Crystal & Symmetry & System & Functional & Remark & Result \\
\hline
W₂N & I4₁/amd & freestanding 0.39 nm (001) film, 6-layer slab, W termination on both surfaces, cleavage plane 0.14 Å above the next N plane, 300 K, transport along the higher-conductance in-plane ⟨100⟩ direction & RPBE on rescaled r2SCAN geometries & not checked against measurements & width-normalized ballistic conductance 4.37 G₀/nm; Sharvin conductance per unit cross section G_Sh/A 0.855 ×10¹⁵ S/m²; ballistic conductance per area normalized to the bulk value 0.969; ratio of electrical conductivity to that of the bulk for a common constant relaxation time 1.25 \\
alpha-Al2O3 & R-3c & Hf on Al's site next to Y on Al's site, in its lowest form at each charge & DD-r2SCAN & its two charges lie on unlike sites or axes; not checked against measurements & acceptor level (0/1-) above E_v 8.85 eV; shift per unit pressure of the (0/-1) defect level measured from the valence band edge, E_T − E_V 21 meV/GPa; rate of change with pressure of E_C − E_T for the (0/-1) level 29 meV/GPa \\